{"formula": "α-cristobalite SiO2(101) slab bearing 4.9 single silanols (≡Si-OH) per square nanometer of surface", "case": "band of the antisymmetric Ir-C stretch of CH bonded to two C and Ir (mixed with the skeletal bend at CH bonded to two C and Ir; one mode per cell) at the reacting site after the step O-H* + Ir(MeCp)(chd) → O-Ir(chd)* + MeCpH (chd = 1,3-cyclohexadiene), cell area 1.6 nm²", "xc": "rev-vdW-DF2", "remark": "such values missed their lab check in r2SCAN+rVV10; the product may have lower forms", "harmonic wavenumber [cm-1]": 453}
{"formula": "amorphous InGaZnO4 surface model (OH coverage = 6.9 nm⁻²)", "case": "band of the bend of OH bonded to Ga and In (mixed with the Ga-O stretch of OH bonded to Ga and In; the lower in wavenumber of 2 such; one mode per cell) at the reacting site after the step O-MoO2Cl* + H2O → O-MoO2(OH)* + HCl (earlier: MoO2Cl2 binds at O-H and loses Cl as HCl), cell area 1.2 nm²", "xc": "r²SCAN+rVV10", "remark": "such values missed their lab check in r2SCAN+rVV10; one small patch, and a learned potential made the glass; the product may have lower forms", "harmonic wavenumber [cm-1]": 580, "harmonic wavenumber with D in place of H [cm-1]": 421}
{"formula": "β-Si3N4(0001) with 6.0 NH2 and 6.0 NH per nm²", "case": "band of the rock of CH3 bonded to O (4 modes per cell) at the reacting site after the step N-H* + SiPh(OMe)3 → N-SiPh(OMe)2* + MeOH, 1.5 nm² cell", "xc": "r²SCAN+rVV10", "remark": "such values missed their lab check in r2SCAN+rVV10; the product may have lower forms", "harmonic wavenumber (intensity-weighted mean) [cm-1]": 1198, "harmonic wavenumber with D in place of H [cm-1]": 930}
{"formula": "bare Rh(111)", "case": "band of the antisymmetric Mo-O stretch of O bonded to Mo and Rh (one mode per cell) at the reacting site before the step MoO2Cl* → MoO2* + Cl* (earlier: MoO2Cl2 dissociates at its bond to Cl), 1.0 nm² cell", "xc": "DFT (PBEsol)", "remark": "such values missed their lab check in r2SCAN+rVV10", "harmonic wavenumber [cm-1]": 781}
{"formula": "Ru(0001) with no preadsorbed species", "case": "band of the skeletal bend at CH bonded to two C and Ru (mixed with the bend of CH bonded to two C and Ru; skeletal bend at Ru bonded to two C and 9 Ru; the higher in wavenumber of 2 such; one mode per cell) at the reacting site before the step C5H5* + H* → CpH (earlier: CpH dissociates at a bond to H), cell area 1.0 nm²", "xc": "DFT (PBEsol)", "remark": "such values missed their lab check in r2SCAN+rVV10", "harmonic wavenumber [cm-1]": 743}
{"formula": "clean 2×1-reconstructed Si(001) surface", "case": "band of the umbrella of CH3 bonded to Ge (one mode per cell) at the reacting site after the step GeH3CH3(g) → GeH2CH3* + H* (at the two atoms of one dimer (bare Si and bare Si)), cell area 2.4 nm²", "xc": "r²SCAN+rVV10", "remark": "the product may have lower forms", "harmonic wavenumber [cm-1]": 1246, "harmonic wavenumber with D in place of H [cm-1]": 967}
{"formula": "(10-10) surface of AlN with one OH group bonded to each outermost aluminum and one hydrogen atom to each outermost nitrogen", "case": "band of the bend of OH bonded to Al (mixed with the Al-O stretch of OH bonded to Al; one mode per cell) at the reacting site after the step O-H* + SiMe3(NMe2) → O-SiMe3* + HNMe2, cell area 0.9 nm²", "xc": "DFT (PBEsol)", "remark": "the product may have lower forms", "harmonic wavenumber [cm-1]": 721}
{"formula": "bare Ir(111)", "case": "band of the Ir-O stretch of O bonded to Ir and Mo (mixed with the Mo-Cl stretch of Cl bonded to Ir and Mo; one mode per cell) at the reacting site after the step MoO2Cl2 → MoOCl2* + O*, 1.0 nm² cell", "xc": "r²SCAN+rVV10", "remark": "such values missed their lab check in r2SCAN+rVV10; the product may have lower forms", "harmonic wavenumber [cm-1]": 321}
{"formula": "2H-MoS2", "sg": "P63/mmc", "case": "O on S's site next to interstitial H, 2H polytype, at the measured lattice, charge 0, Cs symmetry, local vibrational mode: the 3rd highest of 4, a bend or wag of H across its bond to O", "xc": "r2SCAN meta-GGA", "harmonic wavenumber [cm-1]": 666, "harmonic wavenumber (D in place of the defect's H) [cm-1]": 515, "harmonic wavenumber (¹⁸O in place of ¹⁶O at the defect's O) [cm-1]": 660}
{"formula": "HfZrO4", "sg": "Pc", "case": "Al on Zr's site next to N on O's site, polar orthorhombic phase, Hf and Zr in alternate (001) planes, charge +3, at a 3-fold site of O, C1 symmetry, local vibrational mode: the 2nd highest of 2, an asymmetric O-N-O stretch", "xc": "HSE06 at r²SCAN's lattice", "remark": "its lab check passed, but had no case like this", "harmonic wavenumber [cm-1]": 1043}
{"formula": "hydroxylated m-HfO2(-111) with 2.3 terminal and 2.3 bridging OH groups per nm²", "case": "band of the twist of CH2 bonded to Al and C (mixed with the rock of CH3 bonded to C; one mode per cell) at the reacting site after the step O-H* + AlEt3 → O-AlEt2* + C2H6, cell area 1.3 nm²", "xc": "rev-vdW-DF2", "remark": "such values missed their lab check in r2SCAN+rVV10; the product may have lower forms", "harmonic wavenumber [cm-1]": 1214}
{"formula": "Mo(110) with no preadsorbed species", "case": "band of the symmetric Mo-C stretch of CH3 bonded to three Mo (mixed with the rock of CH3 bonded to three Mo; one mode per cell) at the reacting site after the step GaMe3 → GaMe2* + Me*, cell area 1.1 nm²", "xc": "r²SCAN+rVV10", "remark": "such values missed their lab check in r2SCAN+rVV10; the product may have lower forms", "harmonic wavenumber [cm-1]": 423, "harmonic wavenumber with D in place of H [cm-1]": 386}
{"formula": "4H-SiC", "case": "P_Si–Ti_Si, 4H polytype, charge 0, C1 symmetry, local vibrational mode: the only one, mostly of atoms other than the defect's P, in a phonon gap", "xc": "RPBE at r²SCAN's lattice", "remark": "its lab check passed, but had no case like this", "harmonic wavenumber [cm-1]": 667}
{"formula": "Cu(110) with no preadsorbed species", "case": "band of the rock of CH3 bonded to Si (the higher in wavenumber of 2 such; 3 modes per cell) at the reacting site after the step SiMe3(NMe2) → SiMe3* + NMe2*, cell area 1.1 nm²", "xc": "DFT (PBEsol)", "remark": "such values missed their lab check in r2SCAN+rVV10; the product may have lower forms", "harmonic wavenumber (intensity-weighted mean) [cm-1]": 790}
{"formula": "zinc-blende SiGe", "case": "B_Si–Sb_Si, an ordered alloy, charge 0, Cs symmetry, local vibrational mode: the 3rd highest of 3", "xc": "RPBE at r²SCAN's lattice", "harmonic wavenumber (64-site cell, one k-point) [cm-1]": 531}
{"formula": "(110) surface of GaAs with one OH group bonded to each outermost gallium and one hydrogen atom to each outermost arsenic", "case": "band of the Ga-O stretch of OH bonded to Ga (5 modes per cell) at the reacting site before the step O-H* + MoO2Cl2 → O-MoO2Cl* + HCl, cell area 1.4 nm²", "xc": "r²SCAN+rVV10", "harmonic wavenumber (intensity-weighted mean) [cm-1]": 630, "harmonic wavenumber with D in place of H [cm-1]": 634}
{"formula": "(111) face of germanium with one hydrogen atom chemisorbed on each outermost atom", "case": "band of the Ge-H stretch of GeH bonded to three Ge (5 modes per cell) at the reacting site before the step Ge-H* + MoO2Cl2 → Ge-MoO2Cl* + HCl, cell area 1.2 nm²", "xc": "rev-vdW-DF2", "harmonic wavenumber (intensity-weighted mean) [cm-1]": 1958}
{"formula": "hydroxylated α-Al2O3(0001), with 15.3 bridging OH per nm²", "case": "band of the antisymmetric Hf-O stretch of OH bonded to Hf (the lower in wavenumber of 2 such; one mode per cell) at the reacting site before the step O-H* + O-Hf(OH)3* → (O)2Hf(OH)2* + H2O (earlier: HfCl4 binds at O-H and loses Cl as HCl, then H2O replaces the grafted group's Cl with OH, releasing HCl (three times)), 1.4 nm² cell", "xc": "r²SCAN+rVV10", "remark": "such values missed their lab check in r2SCAN+rVV10; less sure, as it couples to atoms that were held", "harmonic wavenumber [cm-1]": 540, "harmonic wavenumber with D in place of H [cm-1]": 537}
{"formula": "zinc-blende ZnS", "sg": "F-43m", "case": "N on S's site, charge -1, Td symmetry, local vibrational mode: the 2nd highest of 2, mostly of atoms other than the defect's N, in a phonon gap", "xc": "r2SCAN meta-GGA", "remark": "its lab check passed, but had no case like this", "harmonic wavenumber [cm-1]": 237, "harmonic wavenumber (64-site cell, one k-point) [cm-1]": 237}
{"formula": "hexagonal La2O3", "case": "Si_La–H_i, charge 0, Cs symmetry, local vibrational mode: the 2nd highest of 7", "xc": "r2SCAN meta-GGA", "harmonic wavenumber [cm-1]": 915, "harmonic wavenumber (70-site cell, one k-point) [cm-1]": 895, "harmonic wavenumber (D in place of the defect's H) [cm-1]": 670, "harmonic wavenumber (³⁰Si in place of ²⁸Si at the defect's Si) [cm-1]": 914, "harmonic wavenumber (¹⁸O in place of ¹⁶O at an O 1.65 Å from the defect's Si) [cm-1]": 913}
{"formula": "baddeleyite (ZrO2)", "case": "N_O–Sc_Zr, charge +1, at a 3-fold site of O, C1 symmetry, local vibrational mode: the only one, mainly a stretch of O-N", "xc": "RPBE at r²SCAN's lattice", "remark": "its lab check passed, but had no case like this", "harmonic wavenumber [cm-1]": 969}